Calculated properties

DFT (r2SCAN) predicts that TiIr2Al (space group I4/mmm) has a lattice constant a of 4.108 Å and a lattice constant c of 6.747 Å.
DFT (r2SCAN) gives MgCd6ZnSe8 (space group I-4m2) (remark: doubtful: the k-mesh, or the interpolation on it, may be too coarse) a lattice constant a of 8.585 Å and a lattice constant c of 12.03 Å.